[r²SCAN] CsKBa2Sb2 [P-3m1], 1 + 1 superlattice: Θ_D (elastic) = 167.6 K
[SevenNet-l3i5 (machine-learned potential)] ordered PtIn₀.₅Ga₀.₅Si [P-4m2], superlattice, 1/1 stacking: Θ_D (elastic) = 138.8 K
[GGA-PBEsol] ordered Mo₀.₅W₀.₅Al₅ [P321], superlattice, 2/2 stacking: Θ_D (elastic) = 599.1 K
[PET-OMat-S (machine-learned potential)] Cu₂InNi₂Y [Imm2], superlattice, 1/1 stacking: Θ_D (elastic) = 318.2 K
[PET-OMat-S (machine-learned potential)] ordered SrSe₀.₂₅S₀.₂₅Te₀.₅ [Pmm2]: Θ_D (elastic) = 237.0 K
[PET-MAD-S 1.6 (machine-learned potential)] ordered In₂Se₀.₅S₀.₅ [R3m], superlattice, 1/1 stacking: Θ_D (elastic) = 182.2 K
[HSE] PdPtV [Pmmm], superlattice, 1/1 stacking: Θ_D (elastic) = 368.1 K
[MACE-MPA-0 (machine-learned potential)] Ge₂IrNi [Pmc2₁], superlattice, 1/1 stacking: Θ_D (elastic) = 321.1 K
[PET-OMAD-S (machine-learned potential)] Ir2SiGeP2 [Pm], 1 + 1 superlattice: Θ_D (elastic) = 438.6 K
[MACE-MPA-0 (machine-learned potential)] CrMoAs4 [P-6m2], 1 + 1 superlattice (remark: doubtful: it relaxed to a cell whose proportions differ from the given one's by over 8%): Θ_D (elastic) = 267.3 K
[GGA-PBEsol] BaGe₂InPt [I4mm]: Θ_D (elastic) = 244.7 K
[GGA-PBEsol] Mo₂Nb [P-3m1]: Θ_D (elastic) = 426.7 K
[GGA-PBEsol] InGaP2 [P3m1], 2 + 2 superlattice: Θ_D (elastic) = 344.4 K
[SevenNet-0 (machine-learned potential)] C₃SZr₄ [Cmmm]: Θ_D (elastic) = 598.4 K
[MACE-MPA-0 (machine-learned potential)] Cu2AlGaO4 [P-3m1], 1 + 1 superlattice: Θ_D (elastic) = 514.1 K
[SevenNet-0 (machine-learned potential)] Al₄LaSc [F-43m], superlattice, 1/1 stacking: Θ_D (elastic) = 303.4 K